Relaxed structures from a DFT study of these cases:
- an In vacancy with added 2 H near the interface of amorphous HfO2 on amorphous In2O3
- an In vacancy near the interface of amorphous HfO2 on amorphous In2O3

They can include metastable forms and reference structures, such as a clean host or a free molecule. Learned potentials proposed many of the starting structures, and made any amorphous part.

A periodic cell (H2Hf40In51O158, charge +3), relaxed in r2SCAN:
251
Lattice="11 0 0 0 11 0 0 0 26.2338" pbc="T T T"
O 10.885 9.518 0.02
Hf 5.36 5.508 0.153
O 5.834 9.514 0.24
O 9.51 7.214 0.298
Hf 7.72 8.221 0.271
O 10.956 4.588 0.426
O 1.082 0.885 0.531
O 3.767 6.565 0.567
In 9.81 0.244 0.656
O 7.72 0.896 0.753
In 1.701 5.765 0.785
O 2.717 3.748 0.981
O 2.793 9.764 1.121
In 0.766 2.913 1.347
In 5.725 0.399 1.399
In 4.325 8.384 1.449
O 3.792 1.357 1.607
O 8.657 9.417 1.737
O 9.909 2.005 1.885
O 6.549 7.51 1.875
In 7.943 2.874 2.002
O 5.566 4.701 1.953
In 10.653 8.437 1.974
O 1.432 7.403 2.15
In 2.119 0.234 2.457
O 6.116 2.082 2.668
In 4.231 3.158 2.714
O 8.376 4.809 2.72
O 1.056 4.894 2.907
O 0.166 10.318 3.084
O 5.576 10.226 3.227
O 1.357 2.056 3.257
In 6.672 5.883 3.272
O 4.156 7.647 3.416
In 7.364 9.094 3.373
In 10.144 5.375 3.598
In 2.337 6.586 3.835
O 9.951 7.506 3.786
In 10.296 1.52 3.919
O 8.267 2.11 4.137
O 3.565 4.589 4.212
O 2.597 10.726 4.529
In 6.332 0.992 4.605
In 1.663 3.671 4.63
O 7.137 7.448 4.637
O 4.342 2.063 4.692
O 10.51 3.523 4.837
In 4.131 9.229 4.803
O 7.834 10.421 4.935
In 0.73 9.741 5.068
O 6.464 4.857 5.197
O 2.149 8.199 5.319
O 9.175 5.516 5.631
O 1.394 5.663 5.604
O 10.62 0.582 5.727
In 8.317 3.54 5.681
In 9.058 7.562 5.746
In 4.837 3.721 5.9
In 3.201 0.948 6.207
O 5.044 10.734 6.154
O 6.7 2.313 6.341
In 6.141 6.574 6.403
O 1.83 2.676 6.485
O 4.573 7.978 6.492
O 10.309 9.04 6.518
In 8.867 10.632 6.701
In 10.831 4.94 6.882
In 2.66 6.874 7.001
O 4.444 5.379 7.299
O 7.477 8.003 7.251
In 0.275 1.694 7.522
O 9.626 3.264 7.539
O 4.208 2.424 7.559
O 1.82 0.029 7.659
In 5.526 9.304 7.948
In 5.95 1.306 8.043
O 10.132 6.535 8.073
O 1.631 5.113 8.174
O 7.341 10.677 8.223
O 10.033 0.272 8.402
O 7.34 5.411 8.514
O 1.649 7.843 8.533
In 2.884 3.594 8.609
In 0.408 9.501 8.558
O 4.61 10.917 8.932
In 8.414 7.269 8.984
In 5.475 5.765 9.321
O 5.192 7.783 9.309
O 1.426 2.242 9.387
In 8.483 3.781 9.428
O 6.778 2.496 9.484
In 0.627 6.216 9.596
In 2.781 0.474 9.686
O 9.605 8.991 9.655
In 8.597 0.076 9.992
O 4.238 4.3 10.115
O 10.234 4.657 10.246
H 3.776 7.583 10.274
O 1.392 10.15 10.464
O 9.342 1.998 10.695
O 3.09 7.213 10.903
In 0.284 2.961 11.049
O 7.95 7.334 11.006
In 5.487 2.775 11.114
O 3.659 1.683 11.214
O 6.644 0.102 11.29
O 0.388 7.181 11.397
H 5.462 7.221 11.355
O 7.344 4.209 11.458
O 1.639 4.653 11.56
O 5.524 6.277 11.58
In 9.636 8.319 11.731
In 1.878 8.663 11.78
In 3.559 5.389 11.94
O 9.017 10.329 12.005
O 6.679 1.298 12.225
In 8.396 2.735 12.488
In 7.476 6.033 12.547
O 0.874 1.573 12.732
In 0.08 5.573 12.8
O 4.566 3.686 12.978
O 10.232 3.713 12.967
In 2.922 2.28 13.078
In 7.29 10.335 13.245
O 9.379 6.867 13.348
O 0.253 9.047 13.251
In 10.485 10.963 13.335
O 3.166 9.052 13.392
O 6.136 8.522 13.662
O 9.248 1.516 14.021
O 3.701 6.13 13.974
O 7.153 3.23 14.207
O 1.677 3.787 14.199
O 6.559 5.867 14.424
O 3.665 0.953 14.528
Hf 0.119 2.615 14.61
O 8.877 9.395 14.616
O 0.69 6.31 14.697
Hf 4.274 7.998 14.66
Hf 5.442 4.13 14.825
In 2.236 10.394 14.761
O 6.919 0.29 15.074
Hf 10.422 7.961 15.088
O 0.528 0.522 15.159
O 6.318 8.435 15.16
Hf 2.362 5.398 15.464
Hf 7.979 2.098 15.693
O 9.642 3.522 15.696
O 1.209 8.791 15.691
O 3.62 3.799 15.86
O 3.869 9.644 16.02
O 9.13 6.365 16.139
Hf 4.916 0.597 16.185
O 5.904 2.505 16.287
Hf 7.155 6.679 16.294
O 3.359 7.092 16.279
Hf 8.129 9.979 16.475
O 9.214 0.7 16.617
O 0.916 2.471 16.592
O 5.737 5.231 16.636
O 9.856 8.878 16.916
Hf 9.366 4.669 17.318
O 1.79 5.007 17.348
Hf 0.154 0.806 17.427
O 7.146 8.348 17.359
Hf 2.317 8.487 17.383
O 6.309 10.809 17.432
O 8.043 3.134 17.549
O 3.577 1.06 17.554
Hf 2.596 3.081 17.649
Hf 6.267 3.932 18.041
O 1.351 10.268 17.974
O 0.79 7.391 18.109
O 7.634 5.595 18.185
O 4.431 3.334 18.532
O 10.635 4.427 18.767
O 8.522 10.104 18.76
O 1.509 1.633 18.935
O 10.075 1.511 19.02
Hf 10.186 8.572 18.965
Hf 6.525 9.641 19.063
O 3.224 8.997 19.175
Hf 2.921 0.095 19.418
Hf 1.265 5.768 19.366
O 5.831 7.837 19.501
O 2.152 3.842 19.603
O 3.191 6.233 19.596
O 8.982 7.272 19.781
O 4.973 10.73 19.858
Hf 0.231 2.895 20.137
O 6.126 4.465 20.067
Hf 7.125 6.397 20.257
Hf 8.937 0.51 20.401
O 10.528 9.956 20.361
O 7.211 1.76 20.545
Hf 4.106 3.609 20.51
O 0.436 7.475 20.585
Hf 4.038 7.617 20.601
O 3.645 1.652 20.783
O 7.197 10.195 20.995
O 0.322 4.909 21.146
O 8.47 5.106 21.237
O 1.97 10.672 21.215
O 9.581 2.438 21.307
Hf 5.648 0.733 21.53
O 5.475 6.603 21.614
Hf 7.488 3.442 21.796
Hf 0.867 9.079 21.832
O 3.206 4.676 21.925
Hf 9.882 6.524 21.866
O 1.088 2.438 21.969
O 7.824 7.535 21.981
O 5.392 2.818 22.104
O 2.745 7.968 22.108
O 9.269 0.113 22.362
O 10 8.511 22.671
O 4.259 10.874 22.7
Hf 2.5 1.047 22.813
Hf 8.021 9.535 22.88
Hf 1.312 4.423 23.003
O 6.514 4.737 23.187
O 0.537 6.41 23.219
Hf 10.227 1.738 23.274
O 6.762 0.269 23.46
O 8.214 2.697 23.462
Hf 4.455 4.375 23.547
Hf 6.62 6.733 23.484
O 6.165 8.767 23.631
O 0.818 0.521 23.759
O 2.992 2.806 23.784
O 9.062 6.276 23.91
O 1.162 8.972 23.89
O 10.744 3.624 23.984
Hf 2.643 7.279 24.12
O 4.684 6.345 24.179
O 2.542 5.216 24.398
Hf 5.042 10.278 24.53
Hf 10.447 7.868 24.741
O 3.152 0.434 24.837
O 8.56 9.028 24.809
O 9.369 1.076 25.011
O 3.531 8.906 24.954
Hf 7.441 1.75 25.092
In 9.397 4.719 25.319
O 4.96 3.82 25.438
O 5.496 1.109 25.558
O 6.877 6.576 25.587
O 1.234 7.265 25.622
Hf 1.786 10.13 25.576
In 3.528 2.247 25.874
O 7.87 3.526 26.114

A periodic cell (H2Hf40In51O158, charge +3), relaxed in r2SCAN:
251
Lattice="11 0 0 0 11 0 0 0 26.2338" pbc="T T T"
O 10.854 9.489 0.016
Hf 5.548 5.488 0.32
O 9.501 7.143 0.272
Hf 7.692 8.131 0.262
O 5.806 9.453 0.258
O 10.963 4.548 0.438
O 3.848 6.436 0.511
O 1.037 0.844 0.553
In 1.771 5.675 0.648
In 9.808 0.23 0.665
O 7.724 0.845 0.745
O 2.708 3.671 0.989
O 2.761 9.722 1.1
In 5.73 0.323 1.416
In 0.75 2.879 1.394
In 4.242 8.29 1.377
O 3.792 1.287 1.619
O 6.458 7.159 1.629
O 8.634 9.298 1.729
O 9.878 1.973 1.94
In 10.727 8.343 1.916
In 7.914 2.874 2.047
O 5.615 4.565 2.073
O 1.533 7.297 2.063
In 2.111 0.176 2.46
O 6.129 1.979 2.683
In 4.233 3.066 2.732
O 8.32 4.796 2.809
O 1.055 4.8 2.898
O 0.201 10.198 3.061
O 1.344 1.974 3.28
O 5.625 10.179 3.268
In 6.588 5.892 3.389
O 4.217 7.56 3.364
In 7.46 9.18 3.417
In 10.152 5.296 3.57
In 2.367 6.492 3.787
O 10.117 7.432 3.758
In 10.266 1.496 3.977
O 8.246 2.14 4.177
O 3.567 4.529 4.183
O 7.198 7.502 4.53
O 2.667 10.638 4.517
In 1.667 3.611 4.623
In 6.365 0.983 4.65
O 4.383 2.026 4.721
In 4.207 9.12 4.788
O 10.521 3.481 4.862
O 7.952 10.499 4.944
In 0.796 9.659 5.035
O 2.225 8.105 5.29
O 6.444 4.948 5.361
O 9.2 5.492 5.62
O 1.4 5.607 5.584
In 9.105 7.538 5.619
O 10.685 0.503 5.729
In 8.282 3.572 5.697
In 4.821 3.702 5.912
In 3.244 0.884 6.191
O 5.106 10.682 6.157
O 6.684 2.336 6.388
O 1.893 2.591 6.43
O 4.617 7.925 6.533
O 10.448 8.948 6.526
In 8.957 10.503 6.742
In 6.147 6.479 6.83
In 10.835 4.912 6.854
In 2.665 6.769 6.969
O 7.688 8.123 7.061
O 4.245 5.238 7.286
In 0.362 1.648 7.505
O 9.67 3.189 7.5
O 4.205 2.318 7.635
O 1.896 10.958 7.667
In 5.609 9.315 7.877
In 5.987 1.304 8.102
O 10.145 6.496 8.099
O 1.55 5.024 8.19
O 7.409 10.697 8.249
O 10.124 0.229 8.418
O 7.437 5.301 8.42
In 3.035 3.715 8.594
O 1.788 7.73 8.638
In 0.509 9.427 8.556
In 8.401 7.35 8.879
O 5.97 7.492 8.889
O 4.697 10.823 8.998
In 8.572 3.675 9.294
O 1.516 2.267 9.358
O 6.773 2.55 9.536
In 2.836 0.489 9.644
In 0.549 6.113 9.619
O 9.646 8.966 9.644
In 6.027 5.68 9.905
In 8.669 0.067 9.989
H 2.894 7.439 9.973
O 4.354 4.418 10.182
O 10.198 4.573 10.266
O 1.452 10.135 10.437
O 9.331 2.001 10.697
O 3.2 7.351 10.913
In 0.322 2.923 11.014
O 8.012 7.152 10.953
O 3.645 1.687 11.233
In 5.438 2.768 11.155
O 6.655 0.197 11.332
O 0.405 7.165 11.405
O 7.174 4.385 11.487
O 1.621 4.677 11.509
H 5.186 7.406 11.544
In 9.635 8.285 11.688
O 5.458 6.514 11.812
In 1.874 8.695 11.827
In 3.514 5.436 11.932
O 9.009 10.288 11.98
O 6.694 1.395 12.265
In 8.368 2.861 12.437
O 0.855 1.595 12.723
In 7.464 6.16 12.711
In 0.096 5.58 12.826
O 4.518 3.724 13.016
O 10.205 3.751 12.958
In 2.895 2.307 13.095
O 0.252 9.066 13.243
In 7.298 10.399 13.249
O 9.368 6.926 13.374
O 3.195 9.075 13.41
In 10.431 10.964 13.363
O 6.183 8.575 13.701
O 3.585 6.2 13.941
O 9.213 1.567 13.973
O 7.167 3.35 14.201
O 1.632 3.841 14.176
O 3.647 0.98 14.531
O 6.421 5.972 14.499
Hf 0.094 2.633 14.598
O 8.906 9.492 14.605
O 0.636 6.331 14.728
Hf 4.303 8.005 14.665
In 2.231 10.415 14.761
Hf 5.406 4.151 14.861
O 6.906 0.34 15.07
O 0.513 0.546 15.142
Hf 10.407 8.005 15.098
O 6.361 8.512 15.2
Hf 2.327 5.436 15.47
Hf 7.963 2.142 15.66
O 9.639 3.554 15.685
O 1.201 8.819 15.682
O 3.583 3.833 15.856
O 3.872 9.664 16.013
O 9.07 6.392 16.135
Hf 4.898 0.611 16.189
O 5.885 2.533 16.258
O 3.365 7.114 16.278
Hf 7.112 6.714 16.373
Hf 8.114 10.027 16.477
O 9.203 0.75 16.594
O 0.914 2.494 16.574
O 5.703 5.234 16.687
O 9.831 8.906 16.907
Hf 9.349 4.693 17.309
Hf 0.137 0.845 17.431
O 1.767 5.035 17.353
O 7.149 8.398 17.387
Hf 2.302 8.513 17.378
O 6.301 10.85 17.435
O 8.028 3.158 17.526
O 3.563 1.085 17.552
Hf 2.576 3.115 17.665
O 1.324 10.297 17.964
Hf 6.255 3.932 18.07
O 0.768 7.42 18.084
O 7.619 5.609 18.205
O 4.414 3.341 18.547
O 10.617 4.45 18.756
O 8.521 10.157 18.751
O 1.498 1.672 18.931
O 10.062 1.546 19.024
Hf 10.172 8.607 18.961
O 3.219 9.051 19.142
Hf 6.523 9.686 19.078
Hf 2.912 0.135 19.426
Hf 1.24 5.8 19.362
O 5.826 7.88 19.47
O 2.142 3.882 19.614
O 3.157 6.29 19.558
O 8.957 7.318 19.769
O 4.963 10.758 19.877
Hf 0.217 2.928 20.149
O 6.113 4.473 20.077
Hf 7.117 6.423 20.25
Hf 8.933 0.54 20.419
O 10.517 9.987 20.359
Hf 4.1 3.633 20.538
O 7.204 1.788 20.559
O 0.415 7.501 20.553
Hf 4.02 7.669 20.555
O 3.632 1.679 20.793
O 7.202 10.223 21.002
O 0.294 4.922 21.142
O 8.46 5.125 21.22
O 1.951 10.709 21.211
O 9.577 2.454 21.324
O 5.449 6.629 21.529
Hf 5.647 0.757 21.556
Hf 7.469 3.474 21.818
Hf 0.854 9.101 21.817
Hf 9.883 6.529 21.865
O 1.091 2.464 21.971
O 3.199 4.699 21.951
O 7.804 7.539 21.989
O 5.382 2.825 22.123
O 2.739 8.045 22.056
O 9.265 0.129 22.38
O 9.989 8.518 22.654
O 4.246 10.905 22.716
Hf 2.489 1.071 22.824
Hf 8.02 9.547 22.891
Hf 1.315 4.437 23.007
O 0.65 6.464 23.135
O 6.468 4.778 23.153
Hf 10.218 1.767 23.293
Hf 6.481 6.79 23.414
O 6.759 0.299 23.479
O 8.199 2.736 23.49
Hf 4.437 4.394 23.609
O 6.125 8.823 23.587
O 0.809 0.556 23.777
O 3.002 2.815 23.8
O 9.221 6.252 23.887
O 1.137 9.008 23.871
O 10.744 3.65 23.985
O 4.564 6.423 23.997
Hf 2.602 7.285 24.054
O 2.499 5.207 24.466
Hf 5.013 10.286 24.542
Hf 10.44 7.865 24.721
O 8.529 8.984 24.801
O 3.138 0.444 24.857
O 3.498 8.907 24.936
O 9.367 1.103 25.027
Hf 7.436 1.758 25.115
In 9.397 4.738 25.351
O 6.898 6.535 25.424
O 4.994 3.871 25.486
O 5.493 1.101 25.587
O 1.221 7.268 25.6
Hf 1.759 10.134 25.565
In 3.569 2.247 25.89
O 7.845 3.552 26.161

A periodic cell (H2Hf40In51O158, charge +2, net moment 1 μB), relaxed in r2SCAN:
251
Lattice="11 0 0 0 11 0 0 0 26.2338" pbc="T T T"
O 10.884 9.533 0.003
Hf 7.719 8.179 0.209
O 5.844 9.524 0.245
Hf 5.532 5.548 0.277
O 9.523 7.206 0.277
O 10.956 4.599 0.393
O 3.841 6.509 0.513
In 9.828 0.275 0.648
O 1.057 0.879 0.569
In 1.768 5.717 0.591
O 7.725 0.916 0.744
O 2.696 3.724 0.992
O 2.777 9.723 1.132
In 5.717 0.405 1.379
In 0.738 2.946 1.405
In 4.315 8.348 1.377
O 3.766 1.326 1.589
O 6.461 7.255 1.611
O 8.661 9.407 1.65
O 9.887 2.037 1.906
In 10.711 8.387 1.893
In 7.912 2.926 2.025
O 5.557 4.676 2.062
O 1.476 7.282 2.072
In 2.108 0.208 2.463
O 6.088 2.083 2.628
In 4.184 3.13 2.678
O 0.953 4.792 2.894
O 0.189 10.232 3.066
O 8.181 4.753 3.17
O 5.604 10.232 3.215
O 1.333 2.01 3.304
In 7.48 9.279 3.309
In 6.335 6.071 3.431
O 4.285 7.509 3.37
In 10.123 5.437 3.622
In 2.363 6.484 3.747
O 9.948 7.536 3.716
In 10.265 1.517 3.946
O 8.228 2.039 4.076
O 3.479 4.569 4.154
O 7.061 7.691 4.488
O 2.668 10.618 4.503
In 6.326 1.015 4.574
O 4.344 2.056 4.636
In 1.552 3.66 4.65
In 4.233 9.095 4.807
O 10.379 3.522 4.858
In 0.773 9.639 5.033
O 7.875 10.478 4.963
O 2.239 8.099 5.205
In 8.174 3.774 5.32
O 6.331 5.113 5.382
O 1.267 5.654 5.533
In 8.842 7.658 5.605
O 10.725 0.551 5.712
O 9.183 5.637 5.726
In 4.762 3.76 5.813
In 3.212 0.916 6.129
O 5.091 10.724 6.126
O 6.709 2.493 6.214
O 1.88 2.631 6.434
O 10.291 8.96 6.451
O 4.591 7.965 6.627
In 8.991 10.672 6.671
In 2.631 6.771 6.908
In 10.771 5.033 6.952
In 5.987 6.383 7.144
O 4.153 5.239 7.245
O 7.498 7.983 7.227
O 4.24 2.366 7.457
In 0.358 1.725 7.554
O 1.902 10.951 7.614
O 9.854 3.274 7.707
In 5.682 9.451 7.81
In 6.077 1.521 7.938
O 1.55 5.046 8.134
O 7.425 10.866 8.13
O 1.468 7.739 8.292
O 10.156 0.243 8.387
In 2.958 3.628 8.521
In 0.377 9.433 8.534
O 7.213 5.286 8.616
O 9.898 6.092 8.643
O 4.772 0.017 9.051
In 8.219 7.317 9.108
O 5.839 7.771 9.115
O 1.534 2.152 9.41
In 9.097 4.144 9.499
In 2.71 0.325 9.611
O 9.547 9 9.604
O 6.575 2.4 9.737
In 0.904 6.239 9.708
H 5.362 7.516 9.924
In 8.734 0.079 9.968
O 4.05 3.981 10.212
In 6.059 4.461 10.169
O 1.444 9.874 10.39
O 9.368 2.077 10.637
O 10.848 4.585 10.631
H 6.639 9.267 10.809
In 5.514 0.996 10.933
O 2.708 6.763 10.853
O 7.829 7.623 11.127
O 6.751 10.202 11.059
In 0.398 2.652 11.196
O 7.914 4.531 11.346
O 3.546 1.007 11.436
O 5.563 6.009 11.516
O 0.205 7.148 11.45
In 1.93 8.426 11.82
In 9.625 8.426 11.758
In 3.669 5.272 11.931
O 9.162 10.475 11.982
O 1.942 3.979 12.146
O 6.772 1.386 12.504
In 8.306 2.799 12.491
In 7.303 6.294 12.622
In 10.804 5.519 12.744
O 0.918 1.413 12.867
In 3.042 2.243 13.058
O 10.242 3.6 13.064
O 4.609 3.617 13.152
In 7.369 10.525 13.221
O 0.315 9.013 13.281
O 9.258 6.931 13.404
O 3.264 8.896 13.382
In 10.463 10.894 13.534
O 6.24 8.724 13.795
O 3.632 6.097 13.972
O 9.228 1.533 14.07
O 7.305 3.579 14.348
O 1.706 3.728 14.293
O 6.244 6.174 14.494
O 3.673 0.899 14.554
O 0.621 6.261 14.621
Hf 4.43 7.863 14.648
O 8.97 9.517 14.593
Hf 0.127 2.543 14.663
In 2.287 10.304 14.671
Hf 5.415 4.189 14.858
Hf 10.434 7.945 15.079
O 6.953 0.355 15.153
O 0.583 0.458 15.273
O 6.474 8.593 15.271
Hf 2.318 5.437 15.449
Hf 7.981 2.161 15.688
O 1.234 8.746 15.685
O 9.728 3.51 15.781
O 3.604 3.863 15.941
O 3.9 9.608 16.011
O 9.105 6.361 16.141
Hf 4.932 0.582 16.178
O 5.893 2.535 16.267
O 3.411 7.07 16.282
Hf 7.155 6.738 16.362
Hf 8.132 10.023 16.475
O 9.23 0.736 16.649
O 0.969 2.461 16.623
O 5.76 5.274 16.715
O 9.857 8.876 16.901
Hf 9.38 4.68 17.337
Hf 2.383 8.514 17.34
O 1.752 5.032 17.356
O 7.215 8.372 17.448
Hf 0.181 0.805 17.45
O 6.307 10.809 17.468
O 3.601 1.059 17.572
O 8.047 3.156 17.569
Hf 2.619 3.12 17.657
O 1.342 10.251 18.016
Hf 6.274 3.939 18.061
O 0.833 7.42 18.091
O 7.66 5.615 18.236
O 4.452 3.32 18.576
O 10.64 4.452 18.801
O 8.559 10.148 18.777
Hf 10.24 8.61 18.942
O 1.532 1.645 18.97
O 10.095 1.554 19.045
Hf 6.564 9.677 19.089
O 3.268 9.027 19.154
Hf 1.281 5.798 19.343
Hf 2.951 0.127 19.413
O 5.858 7.874 19.501
O 2.17 3.876 19.623
O 3.217 6.238 19.585
O 9.049 7.295 19.79
O 4.993 10.758 19.894
Hf 0.255 2.925 20.144
O 6.149 4.48 20.089
Hf 7.168 6.421 20.218
Hf 8.967 0.547 20.412
O 10.554 9.991 20.364
Hf 4.123 3.655 20.539
O 7.236 1.802 20.574
O 0.484 7.513 20.56
Hf 4.056 7.648 20.556
O 3.673 1.692 20.807
O 7.224 10.248 21.018
O 0.333 4.947 21.162
O 1.996 10.718 21.23
O 9.603 2.479 21.335
O 8.481 5.147 21.252
Hf 5.664 0.781 21.538
O 5.494 6.609 21.55
Hf 7.499 3.488 21.815
Hf 9.923 6.557 21.834
Hf 0.896 9.115 21.804
O 1.118 2.478 21.984
O 3.224 4.72 21.976
O 7.837 7.583 21.966
O 5.41 2.853 22.136
O 2.793 8.043 22.073
O 9.301 0.149 22.38
O 10.028 8.542 22.649
O 4.284 10.928 22.724
Hf 2.513 1.081 22.822
Hf 8.053 9.568 22.873
Hf 1.343 4.466 23.005
O 6.51 4.776 23.199
O 0.658 6.491 23.169
Hf 10.253 1.784 23.283
Hf 6.544 6.795 23.389
O 6.8 0.323 23.499
O 8.241 2.788 23.51
Hf 4.477 4.409 23.607
O 6.172 8.83 23.613
O 0.835 0.583 23.791
O 3.023 2.837 23.809
O 9.213 6.293 23.875
O 1.183 9.039 23.859
O 10.778 3.665 23.98
O 4.622 6.426 24.041
Hf 2.655 7.315 24.058
O 2.515 5.243 24.486
Hf 5.051 10.317 24.532
Hf 10.474 7.892 24.698
O 8.582 9.029 24.787
O 3.157 0.453 24.861
O 3.544 8.929 24.95
O 9.382 1.134 25.024
Hf 7.45 1.784 25.098
In 9.399 4.733 25.279
O 6.934 6.567 25.425
O 4.982 3.902 25.509
O 5.497 1.156 25.561
O 1.262 7.35 25.603
Hf 1.792 10.136 25.571
In 3.543 2.277 25.873
O 7.852 3.608 26.176

A periodic cell (H2Hf40In51O158, charge +2, net moment 1 μB), relaxed in r2SCAN:
251
Lattice="11 0 0 0 11 0 0 0 26.2338" pbc="T T T"
O 10.902 9.531 0.019
Hf 5.413 5.554 0.213
O 5.852 9.541 0.235
O 9.524 7.233 0.307
Hf 7.728 8.228 0.256
O 10.952 4.606 0.413
O 1.095 0.884 0.538
In 9.826 0.264 0.631
O 3.787 6.581 0.572
O 7.736 0.908 0.727
In 1.713 5.773 0.765
O 2.715 3.752 0.978
O 2.815 9.751 1.13
In 0.768 2.929 1.348
In 5.741 0.418 1.376
In 4.359 8.392 1.474
O 3.795 1.349 1.581
O 8.67 9.444 1.705
O 6.518 7.473 1.808
O 9.915 2.028 1.856
In 7.955 2.93 2.004
O 5.553 4.75 2.018
In 10.671 8.447 1.956
O 1.451 7.403 2.164
In 2.146 0.227 2.46
O 6.116 2.123 2.603
In 4.212 3.162 2.665
O 1.019 4.893 2.873
O 8.255 4.789 3.005
O 0.191 10.312 3.09
O 5.605 10.244 3.217
O 1.374 2.047 3.254
In 7.417 9.145 3.342
In 6.51 5.997 3.415
O 4.227 7.586 3.442
In 10.135 5.443 3.603
In 2.357 6.558 3.826
O 9.91 7.554 3.759
In 10.306 1.489 3.883
O 8.272 2.05 4.061
O 3.513 4.577 4.158
In 6.36 1.01 4.529
O 2.666 10.648 4.504
O 4.372 2.044 4.618
In 1.587 3.686 4.619
O 7.072 7.598 4.636
O 10.44 3.518 4.742
In 4.215 9.133 4.882
O 7.851 10.448 4.942
In 0.774 9.692 5.061
O 2.213 8.153 5.321
O 6.421 5.012 5.357
In 8.316 3.642 5.481
O 1.314 5.658 5.564
O 10.692 0.57 5.697
O 9.212 5.582 5.678
In 8.906 7.615 5.711
In 4.793 3.758 5.791
In 3.208 0.945 6.126
O 6.74 2.409 6.2
O 5.062 10.725 6.209
O 1.847 2.644 6.418
O 10.303 9.002 6.479
O 4.611 7.963 6.654
In 8.948 10.679 6.658
In 10.794 5.022 6.966
In 6.048 6.407 6.983
In 2.662 6.801 6.993
O 4.228 5.253 7.251
O 7.482 7.975 7.331
O 4.237 2.398 7.423
In 0.327 1.697 7.508
O 9.655 3.234 7.46
O 1.871 10.969 7.601
In 6.04 1.45 7.877
In 5.641 9.428 7.935
O 1.599 5.068 8.14
O 7.388 10.815 8.135
O 10.157 6.54 8.259
O 10.111 0.242 8.378
In 2.978 3.635 8.514
O 1.68 7.792 8.506
In 0.376 9.377 8.521
O 7.28 5.346 8.56
O 4.725 0.147 9.083
In 8.402 7.228 9.074
O 5.394 7.84 9.275
O 1.484 2.222 9.353
In 8.704 3.674 9.367
O 6.662 2.599 9.54
In 2.655 0.403 9.608
In 0.79 6.152 9.697
O 9.586 8.999 9.658
In 8.692 0.004 9.985
O 10.419 4.533 10.131
In 5.995 4.727 10.092
H 5.857 7.895 10.127
O 4.111 3.928 10.217
H 3.738 7.342 10.312
O 1.376 9.995 10.405
O 9.312 1.987 10.663
In 5.43 1.35 10.851
O 2.984 7.027 10.852
O 7.839 7.523 11.048
O 6.738 10.645 11.041
In 0.347 2.911 11.09
O 7.745 4.487 11.346
O 3.487 1.161 11.421
O 0.329 7.173 11.433
O 1.605 4.66 11.615
O 5.484 6.036 11.631
In 9.628 8.363 11.762
In 1.916 8.584 11.799
In 3.595 5.215 11.948
O 9.108 10.385 12.025
O 6.713 1.45 12.491
In 8.326 2.851 12.484
In 7.329 6.241 12.614
O 0.866 1.571 12.765
In 0.025 5.574 12.839
O 10.229 3.703 12.965
In 2.924 2.211 13.146
O 4.476 3.574 13.15
In 7.308 10.508 13.183
O 0.344 9.066 13.286
O 9.319 6.927 13.375
O 3.248 8.877 13.401
In 10.461 10.95 13.466
O 6.237 8.698 13.767
O 9.22 1.579 14.025
O 3.655 6.042 14.001
O 7.237 3.54 14.3
O 1.65 3.793 14.251
O 6.27 6.154 14.493
O 3.654 0.859 14.558
Hf 0.112 2.616 14.628
Hf 4.426 7.841 14.639
O 8.978 9.512 14.613
O 0.639 6.314 14.726
In 2.269 10.271 14.709
Hf 5.368 4.19 14.839
O 6.944 0.353 15.107
Hf 10.418 7.986 15.112
O 0.592 0.516 15.19
O 6.461 8.587 15.249
Hf 2.32 5.4 15.477
Hf 7.966 2.165 15.667
O 9.686 3.561 15.728
O 1.208 8.773 15.733
O 3.593 3.815 15.936
O 3.905 9.594 16.03
O 9.09 6.386 16.141
Hf 4.922 0.571 16.183
O 5.888 2.528 16.256
O 3.402 7.069 16.278
Hf 7.137 6.733 16.362
Hf 8.126 10.025 16.463
O 9.223 0.744 16.614
O 0.924 2.473 16.624
O 5.738 5.257 16.695
O 9.848 8.89 16.93
Hf 9.369 4.692 17.331
Hf 0.169 0.804 17.428
O 1.773 5.02 17.384
O 7.185 8.377 17.436
Hf 2.386 8.499 17.366
O 8.045 3.159 17.547
O 6.317 10.817 17.451
O 3.594 1.054 17.567
Hf 2.605 3.09 17.665
O 1.365 10.262 18
Hf 6.266 3.934 18.05
O 0.828 7.415 18.12
O 7.643 5.613 18.226
O 4.445 3.313 18.566
O 10.631 4.448 18.793
O 8.546 10.146 18.775
O 10.091 1.534 19.027
O 1.523 1.634 18.961
Hf 10.228 8.598 18.965
Hf 6.553 9.666 19.08
O 3.256 9.005 19.184
Hf 2.939 0.107 19.415
Hf 1.282 5.786 19.363
O 5.85 7.863 19.527
O 2.164 3.856 19.627
O 3.217 6.232 19.611
O 9.027 7.288 19.794
O 4.99 10.757 19.87
Hf 0.247 2.913 20.136
O 6.138 4.479 20.084
Hf 7.151 6.414 20.248
Hf 8.958 0.532 20.402
O 10.55 9.978 20.374
Hf 4.12 3.632 20.531
O 7.231 1.785 20.559
O 0.468 7.501 20.595
Hf 4.055 7.628 20.605
O 3.662 1.672 20.808
O 7.214 10.224 21.013
O 0.335 4.937 21.161
O 1.996 10.688 21.228
O 9.599 2.464 21.316
O 8.48 5.133 21.255
Hf 5.663 0.76 21.532
O 5.497 6.607 21.615
Hf 7.5 3.468 21.806
Hf 0.889 9.102 21.837
Hf 9.906 6.55 21.857
O 1.109 2.461 21.977
O 3.227 4.705 21.955
O 7.843 7.566 21.979
O 5.412 2.839 22.124
O 2.772 7.992 22.117
O 9.29 0.137 22.368
O 10.022 8.533 22.676
O 4.284 10.896 22.708
Hf 2.521 1.065 22.812
Hf 8.046 9.558 22.881
Hf 1.336 4.451 23.005
O 6.526 4.754 23.212
O 0.572 6.44 23.225
Hf 10.255 1.761 23.266
O 6.793 0.298 23.479
O 8.245 2.749 23.481
Hf 6.621 6.758 23.463
Hf 4.474 4.403 23.581
O 6.186 8.795 23.633
O 0.836 0.539 23.755
O 3.021 2.824 23.797
O 9.101 6.296 23.904
O 1.181 8.993 23.896
O 10.776 3.64 23.986
Hf 2.663 7.296 24.12
O 4.685 6.385 24.163
O 2.549 5.233 24.428
Hf 5.06 10.299 24.531
Hf 10.466 7.882 24.738
O 3.164 0.444 24.84
O 8.584 9.044 24.809
O 9.39 1.108 25.002
O 3.552 8.924 24.952
Hf 7.457 1.771 25.087
In 9.408 4.719 25.282
O 5.503 1.149 25.544
O 4.971 3.877 25.488
O 6.906 6.59 25.552
O 1.254 7.298 25.635
Hf 1.81 10.133 25.583
In 3.542 2.266 25.864
O 7.879 3.566 26.138
